First-principles data

Rh6ZnP4 in P-6m2 by DFT-r2SCAN → resistivity × MFP, worst axis 26.5 ×10⁻¹⁶ Ω m²
La2PdPt in #11 by DFT-r2SCAN → resistivity × MFP, worst axis 17.2 ×10⁻¹⁶ Ω m²
Fe2NbAl in #123 by DFT-r2SCAN → resistivity × MFP, worst axis 24.6 ×10⁻¹⁶ Ω m²
Nb3RuB7 in #63 by DFT-r2SCAN → resistivity × MFP, worst axis 21.7 ×10⁻¹⁶ Ω m²
Ca3Mg2Zn7 in #166 by DFT-r2SCAN → resistivity × MFP, worst axis 13.3 ×10⁻¹⁶ Ω m²
LaZnIn2 in #63 by DFT-r2SCAN → resistivity × MFP, worst axis 26.6 ×10⁻¹⁶ Ω m²
Y3Rh3Si2 in Pnma by DFT-r2SCAN → resistivity × MFP, worst axis 53.3 ×10⁻¹⁶ Ω m²
Zr2Ni6Rh in #12 by DFT-r2SCAN → resistivity × MFP, worst axis 14.7 ×10⁻¹⁶ Ω m², spin polarization P of the electric current 4 %
V5NiRh4 in Pmmm by DFT-r2SCAN → resistivity × MFP, worst axis 20.0 ×10⁻¹⁶ Ω m²
Ca2Ru2Al in #71 by DFT-r2SCAN → resistivity × MFP, worst axis 53.6 ×10⁻¹⁶ Ω m²
Ni5Ir4Si4 in #87 by DFT-r2SCAN → resistivity × MFP, worst axis 13.8 ×10⁻¹⁶ Ω m²
La2Ir4ZnAs3 in #115 by DFT-r2SCAN → resistivity × MFP, worst axis 45.5 ×10⁻¹⁶ Ω m²
Sc6RuAs2 in #189 by DFT-r2SCAN → resistivity × MFP, worst axis 50.5 ×10⁻¹⁶ Ω m², spin polarization P of the electric current 40 %
TmRh2Si2 in #139 by DFT-r2SCAN → resistivity × MFP, worst axis 18.8 ×10⁻¹⁶ Ω m²
Mg3Pd2Zn in P4/mmm by DFT-r2SCAN → resistivity × MFP, worst axis 12.0 ×10⁻¹⁶ Ω m²
Sr3IrGe3 in #63 by DFT-r2SCAN → resistivity × MFP, worst axis 132 ×10⁻¹⁶ Ω m²